rSCAN predicts that TiGeSi2O8 (P3m1) has a directional harmonic mean hole mass ⟨1/m_h*⟩⁻¹ of 1.915 mₑ.

PBEsol gives Cu2SnO3 (Cc) (remark: doubtful: the gap is so narrow that the bands may be inverted) a directional harmonic mean hole mass ⟨1/m_h*⟩⁻¹ of 4.568 mₑ.

GFN1-xTB (tight binding) gives MoWSe4 (Pmmn) a directional harmonic mean hole mass ⟨1/m_h*⟩⁻¹ of 1.091 mₑ.

r2SCAN predicts that YAH (yttrium orthoaluminate) has a directional harmonic mean hole mass ⟨1/m_h*⟩⁻¹ of 1.204 mₑ.

PBE gives TiSnSi2O8 (Cmmm) a directional harmonic mean hole mass ⟨1/m_h*⟩⁻¹ of 1.585 mₑ, an isotropic shear modulus μ (Hill approximation) of 132.6 GPa and an E_VRH of 333.5 GPa.

LDA predicts that Mo3WSe8 (Imm2) has a directional harmonic mean hole mass ⟨1/m_h*⟩⁻¹ of 0.946 mₑ.

r²SCAN+rVV10 gives Mo2W2SSe7 (Pm) (+1.5% biaxial strain parallel to (001)) a directional harmonic mean hole mass ⟨1/m_h*⟩⁻¹ of 0.782 mₑ.

PBE gives ZnMg3S4 (R-3m) (under 6 GPa pressure) a directional harmonic mean hole mass ⟨1/m_h*⟩⁻¹ of 0.949 mₑ.

PBEsol gives AlGaLa2O6 (P4/mmm) (under 7.5 GPa pressure) (remark: doubtful: the k-points may have missed a band edge, or a crossing of bands) a directional harmonic mean hole mass ⟨1/m_h*⟩⁻¹ of 1.110 mₑ.

PBE predicts that Al2BiLaO6 (P4/mmm) (fixed LaYAl2O6 cell) (remark: doubtful) has a directional harmonic mean hole mass ⟨1/m_h*⟩⁻¹ of 1.253 mₑ.

r²SCAN+D3(BJ)-ATM predicts that Zn4Cd2S3Te3 (Cm) (+2% biaxial strain parallel to (001)) has a directional harmonic mean hole mass ⟨1/m_h*⟩⁻¹ of 0.295 mₑ.

r²SCAN+rVV10 predicts that HgMgI4 (P-4m2) has a directional harmonic mean hole mass ⟨1/m_h*⟩⁻¹ of 0.849 mₑ.

PBE+U+D3(BJ) predicts that ZnMg5Se6 (P4/mmm) has a directional harmonic mean hole mass ⟨1/m_h*⟩⁻¹ of 0.487 mₑ, an isotropic shear modulus μ (Hill approximation) of 46.89 GPa, an E_VRH of 114.6 GPa, a c11 of 130.8 GPa and a c12 of 39.99 GPa.

rSCAN predicts that orthorhombic zinc silicon nitride (Pna21) has a directional harmonic mean hole mass ⟨1/m_h*⟩⁻¹ of 1.211 mₑ.

PBEsol gives H2TiWO6 (R3) a directional harmonic mean hole mass ⟨1/m_h*⟩⁻¹ of 0.973 mₑ.

r2SCAN gives zinc-blende AlAs (F-43m) (-0.8% biaxial strain in the (110) plane) a directional harmonic mean hole mass ⟨1/m_h*⟩⁻¹ of 0.272 mₑ, an E_strained − E_unstrained of 1.539 meV/atom and a mean biaxial stress (tension positive) of -1.321 GPa.

AM05 predicts that CaMgAsBr (Pmm2) (remark: doubtful) has a directional harmonic mean hole mass ⟨1/m_h*⟩⁻¹ of 1.842 mₑ.

PBEsol gives ZnTeO4 (F-43m) (remark: doubtful) a directional harmonic mean hole mass ⟨1/m_h*⟩⁻¹ of 3.323 mₑ.

In experiments on ZnO (wurtzite, P63mc), the hole mass is 0.59 m_e. PBE predicts that ZnO (F-43m) has a directional harmonic mean hole mass ⟨1/m_h*⟩⁻¹ of 0.371 mₑ.

GFN1-xTB (tight binding) gives W3MoS8 (Imm2) (-1% biaxial strain parallel to (010)) a directional harmonic mean hole mass ⟨1/m_h*⟩⁻¹ of 0.781 mₑ, an E_strained − E_unstrained of 2.446 meV/atom and a mean biaxial stress (tension positive) of -2.334 GPa.

PBE gives ScAl3O6 (Pm) (remark: doubtful) a directional harmonic mean hole mass ⟨1/m_h*⟩⁻¹ of 2.538 mₑ.

LDA+U gives Ba3ZrHf2O9 (Cmmm) (remark: doubtful) a directional harmonic mean hole mass ⟨1/m_h*⟩⁻¹ of 1.155 mₑ.

PBEsol predicts that B2PSb (R3m) (remark: doubtful: the gap is so narrow that the bands may be inverted) has a directional harmonic mean hole mass ⟨1/m_h*⟩⁻¹ of 0.254 mₑ.

LDA gives ScAlO3 (R32) (remark: doubtful) a directional harmonic mean hole mass ⟨1/m_h*⟩⁻¹ of 1.711 mₑ.